Calculated properties

With DFT-LDA, we obtain for ScAl3O6 in R-3 an enthalpy of formation of -3.40 eV atom⁻¹.
Calculations on cubic BiO2 with MACE-MPA-0 (machine-learned potential) yield an enthalpy of formation of -1.08 eV atom⁻¹.
With DFT-LDA, we obtain for Re3Co5 in Pmm2 an enthalpy of formation of 0.05 eV atom⁻¹.
With PET-OMAD-S (machine-learned potential), we obtain for Ga5Sb4Bi in I-4m2 an enthalpy of formation of -0.09 eV atom⁻¹.
Calculations on ordered InP0.5As0.5 in Pmm2 with DFT (PBE) yield an enthalpy of formation of -0.23 eV atom⁻¹.
With PET-MAD-S 1.6 (machine-learned potential), we obtain for a nanosheet of ordered InSe0.5S0.5 an enthalpy of formation of -0.68 eV atom⁻¹.
Calculations on Ge4C in Imma with PET-MAD-S 1.6 (machine-learned potential) yield an enthalpy of formation of 0.65 eV atom⁻¹.
Calculations on ordered In0.5Ga0.5As in P3m1 with DFT-LDA yield an enthalpy of formation of -0.23 eV atom⁻¹.
Calculations on Sr3ZrTi2O9 in P4/mmm with SevenNet-l3i5 (machine-learned potential) yield an enthalpy of formation of -3.14 eV atom⁻¹.
Calculations on CdAl4As4S in R3m with DFT (PBEsol) yield an enthalpy of formation of -0.49 eV atom⁻¹.
Calculations on MoRu in P-3m1 with TPSS (remark: doubtful: it includes the strain energy of another functional's geometry) yield an enthalpy of formation of 0.19 eV atom⁻¹.
Calculations on Zr2V3Ru in P63/mmc with DFT (PBE) yield an enthalpy of formation of -0.26 eV atom⁻¹.
With r2SCAN meta-GGA, we obtain for Ti3SiO8 in Cmmm (remark: doubtful: it includes the strain energy of another functional's geometry) an enthalpy of formation of -3.18 eV atom⁻¹.
With PET-OMat-S (machine-learned potential), we obtain for ordered IrGe0.5Si0.5 in P4/mmm an enthalpy of formation of -0.26 eV atom⁻¹.
With DFT (PBE), we obtain for ordered CuIn0.5Al0.5O2 in P312 an enthalpy of formation of -1.52 eV atom⁻¹.
With WC, we obtain for NaCuH2S2 in Pccm (remark: doubtful: it relaxed to a cell whose proportions differ from the given one's by over 8%) an enthalpy of formation of -0.47 eV atom⁻¹.
With DFT (PBEsol), we obtain for La2YScO6 in Amm2 (remark: doubtful) an enthalpy of formation of -3.56 eV atom⁻¹.
With BLYP, we obtain for Fe2Pb in P63/mmc (remark: doubtful: it includes the strain energy of another functional's geometry) an enthalpy of formation of 0.70 eV atom⁻¹.
With AM05, we obtain for Cr3Mo3CN5 in P3m1 (remark: doubtful: it includes the strain energy of another functional's geometry) an enthalpy of formation of -0.39 eV atom⁻¹.
With SevenNet-0 (machine-learned potential), we obtain for ordered Hf0.5Zr0.5O2 in Pc an enthalpy of formation of -3.46 eV atom⁻¹.
With PET-OMAD-S (machine-learned potential), we obtain for HfZrTi2Si4 in Pm an enthalpy of formation of -0.88 eV atom⁻¹.
Calculations on AuBiO2 in P4mm with PBE+D3(BJ) yield an enthalpy of formation of -0.34 eV atom⁻¹.
With DFT (PBEsol), we obtain for PbHgTe2 in P3m1 an enthalpy of formation of -0.11 eV atom⁻¹.
Calculations on LiMg6InO8 in P4/mmm with DFT (PBEsol) (remark: doubtful: it includes the strain energy of another functional's geometry) yield an enthalpy of formation of -2.47 eV atom⁻¹.
Calculations on ordered SrZr0.5Ti0.5O3 in Pmm2 with SevenNet-l3i5 (machine-learned potential) yield an enthalpy of formation of -3.16 eV atom⁻¹.
With DFT (PBEsol), we obtain for SnCuSi2O6 in C2/c an enthalpy of formation of -2.04 eV atom⁻¹.
With SCAN, we obtain for PbSiGe2 in R3m (remark: doubtful: it includes the strain energy of another functional's geometry) an enthalpy of formation of 0.21 eV atom⁻¹.
With DFT-LDA, we obtain for ordered Zr0.5Ti0.5Se2 in P-3m1 (remark: doubtful: it includes the strain energy of another functional's geometry) an enthalpy of formation of -1.23 eV atom⁻¹.
With TPSS, we obtain for Ti2PtPdSi4 in Pm an enthalpy of formation of -0.51 eV atom⁻¹.
With DFT (PBEsol), we obtain for LuCl3 in P63/m an enthalpy of formation of -2.23 eV atom⁻¹. Experiment gives LuCl3 (monoclinic AlCl3 type, C2/m) a formation enthalpy of -986 kJ/mol (298 K, calorimetry).
Calculations on NbMo in Cmmm with DFT (PBE) yield an enthalpy of formation of -0.08 eV atom⁻¹.
With DFT (PBE), we obtain for Li2CdNb2O7 in I4/mmm an enthalpy of formation of -2.26 eV atom⁻¹.